crystal, system, method, remark, result
reaction Ir(EtCp)(chd)* + H* → Ir(chd)* + EtCpH* on Ir(100), "EtCpH: 1-ethylcyclopentadiene, chd: 1,3-cyclohexadiene", harmonic transition-state theory on RPBE//rev-vdW-DF2, "an adsorbed state has a lower form, perhaps behind a barrier; only an estimate, as no saddle converged", log10 of the forward rate constant in site⁻¹ s⁻¹ at 200 °C and unit coverages 7.2; log10 of the forward rate constant in site⁻¹ s⁻¹ at 300 °C and unit coverages 8.0; log10 of the forward rate constant in site⁻¹ s⁻¹ at 400 °C and unit coverages 8.5
the reaction Co(CH3CH(CH2)NC(CH3)NCH(CH3)CH3)(iPr-amd)* → Co(iPr-amd)* + CH3CH(CH2)NC(CH3)NCH(CH3)CH3* on Co(0001), "iPr-amd: N,N'-diisopropylacetamidinate", harmonic transition-state theory on optB88-vdW//rev-vdW-DF2, "the same calculation in rev-vdW-DF2 missed its lab check on barriers; the barrier may be far too high, as the path may not begin at the reactant's lowest pose", "log10 of the forward rate constant in s⁻¹ at 200 °C 9.0; log10 of the forward rate constant in s⁻¹ at 300 °C 10.0; log10 of the forward rate constant in s⁻¹ at 400 °C 10.7; log10 of the site-normalized backward rate constant in s⁻¹ at unit coverages, 300 °C 8.4"
the reaction AlH2(Cp)* → AlH(Cp)* + H* on Al/Cu-terminated η2-CuAl(001) (axes b < c < a), -, harmonic transition-state theory on RPBE//rev-vdW-DF2, no saddle was found on the path, "log10 of the forward rate constant in s⁻¹ at 200 °C 11.4; log10 of the forward rate constant in s⁻¹ at 300 °C 11.8; log10 of the forward rate constant in s⁻¹ at 400 °C 12.2; log10 of the site-normalized backward rate constant in s⁻¹ at unit coverages, 300 °C 13.1; log10 of the reaction probability per incident gas molecule at 300 °C 0.0"
the reaction HCOOH* → HCO* + OH* on Mo(321) precovered with 3.6 N(CH3)2 per nm², 1.11 nm² cell, harmonic transition-state theory on optB88-vdW//rev-vdW-DF2, "the same calculation in rev-vdW-DF2 missed its lab check on clean surfaces' barriers; only an estimate, as no saddle converged", "log10 of the forward rate constant in s⁻¹ at 200 °C 12.1; log10 of the forward rate constant in s⁻¹ at 300 °C 12.3; log10 of the forward rate constant in s⁻¹ at 400 °C 12.4; log10 of the site-normalized backward rate constant in s⁻¹ at unit coverages, 300 °C -3.0"
bond scission in CH3NCHC(CH2)O* to give CH3NCH* and CH2CO* on NiSi(010) with a mixed Ni–Si termination (axis convention b < a < c), -, harmonic transition-state theory on rev-vdW-DF2, this method missed its lab check on barriers, "log10 of the forward rate constant in s⁻¹ at 200 °C 0.1; log10 of the forward rate constant in s⁻¹ at 300 °C 2.4; log10 of the forward rate constant in s⁻¹ at 400 °C 4.0; log10 of the site-normalized backward rate constant in s⁻¹ at unit coverages, 300 °C 1.5"
"HCN* → CH* + N*, Al/Cu-terminated θ-CuAl2(101)", -, harmonic transition-state theory on RPBE//rev-vdW-DF2, the surface itself rearranges, "log10 of the forward rate constant in s⁻¹ at 200 °C 3.0; log10 of the forward rate constant in s⁻¹ at 300 °C 4.8; log10 of the forward rate constant in s⁻¹ at 400 °C 6.0; log10 of the site-normalized backward rate constant in s⁻¹ at unit coverages, 300 °C 1.2; log10 of the reaction probability per incident gas molecule at 300 °C -7.1"
step from cyclo[CCCH2CHCHCHCHCH]* and O* (initial state) to cyclo[CCCH2CHCCHCHCH]* and OH* (final state) on the Rh(100) facet, -, harmonic transition-state theory on rev-vdW-DF2, this method missed its lab check on barriers, "log10 of the forward rate constant in site⁻¹ s⁻¹ at 200 °C and unit coverages -0.3; log10 of the forward rate constant in site⁻¹ s⁻¹ at 300 °C and unit coverages 2.0; log10 of the forward rate constant in site⁻¹ s⁻¹ at 400 °C and unit coverages 3.6; log10 of the site-normalized backward rate constant in s⁻¹ at unit coverages, 300 °C 2.1"
the reaction NiCp(NO)* → Ni(Cp)* + NO* on Al/Ni-terminated NiAl(110) precovered with 10.7 H per nm², 0.94 nm² cell, harmonic transition-state theory on rev-vdW-DF2, "this method missed its lab check on clean surfaces' barriers; the layer rearranges into a higher form than its reference, and a lower one may exist; the barrier may be too high, as the path starts above the reactants' lowest state; may be too fast, as any rise to the separated fragments isn't counted", log10 of the forward rate constant in s⁻¹ at 200 °C 3.2; log10 of the forward rate constant in s⁻¹ at 300 °C 4.9; log10 of the forward rate constant in s⁻¹ at 400 °C 6.1